Simulation summary

Task: estimate the DFT (LDA) result for PtGeSeTe (space group P4/mmm) (remark: doubtful).
Answer: density of states within about 0.2 eV of the Fermi level 0.388 states/eV per atom

Q: What does optB88-vdW give for AuPd₄In₃ (space group P-6m2) (at the lattice parameters of AuAg₄In₃) (remark: doubtful)?
A: The density of states within about 0.2 eV of the Fermi level is 0.678 states/eV per atom.

Q: What does DFT (LDA) give for MoSbF (space group P-6m2) (at the lattice parameters of MoAsF)?
A: The density of states within about 0.2 eV of the Fermi level is 0.831 states/eV per atom, the spin polarisation near the Fermi level is 21.41 % and the largest spin moment on one atom is 0.532 μB.

Task: estimate the DFT (PBEsol) result for CuBi (space group P6₃/mmc) (+1.2% [1-100] uniaxial strain).
Answer: density of states within about 0.2 eV of the Fermi level 0.400 states/eV per atom, mean Fermi velocity 8.848 10⁵ m/s, energy relative to the unstrained cell 0.545 meV/atom and uniaxial stress, positive in tension 0.824 GPa